{"formula": "La2Ni2Au", "sg": "Cmmm", "xc": "PET-OMat-S (machine-learned potential)", "bulk modulus [GPa]": 71}
{"formula": "Zr3Te2Se", "sg": "Cmcm", "xc": "PBEsol", "bulk modulus [GPa]": 111}
{"formula": "Ba2PN3", "sg": "Cmcm", "xc": "PET-OMat-S (machine-learned potential)", "bulk modulus [GPa]": 82}
{"formula": "LaYTa2O8", "sg": "C2", "xc": "MACE-MPA-0+D3(BJ) (machine-learned potential)", "bulk modulus [GPa]": 148}
{"formula": "Hf6AlAs2", "sg": "P-62m", "xc": "r2SCAN", "bulk modulus [GPa]": 135}
{"formula": "SnZrBr6", "sg": "C2/m", "xc": "MACE-MPA-0+D3(BJ) (machine-learned potential)", "bulk modulus [GPa]": 17}
{"formula": "ZnCdAs4", "sg": "F222", "xc": "PBEsol", "bulk modulus [GPa]": 50}
{"formula": "MnCo4Ni8", "sg": "C2/m", "xc": "PBEsol", "bulk modulus [GPa]": 210}